Hf3Al3C5 (P63/mmc), dilute Si solute by DFT-PBEsol -> heat of solution of Si on C's site 1.88 eV, heat of solution of Si on C's site at saturation 2.06 eV, change of volume by one atom of Si on C's site 13.3 Å³
Hf4NbC5 (R-3m), dilute Si solute by DFT-r2SCAN -> heat of solution of Si on C's site 2.75 eV, heat of solution of Si on C's site at saturation 3.12 eV, change of volume by one atom of Si on C's site 11.7 Å³
delta-WC, dilute Si dopant by DFT-r2SCAN -> heat of solution of Si on C's site 3.12 eV, heat of solution of Si on C's site at saturation 3.59 eV, change of volume by one atom of Si on C's site 9.8 Å³
HfTa2C2 (Immm), dilute Si solute by DFT-r2SCAN -> heat of solution of Si on C's site 2.26 eV, heat of solution of Si on C's site at saturation 3.62 eV, change of volume by one atom of Si on C's site 12.0 Å³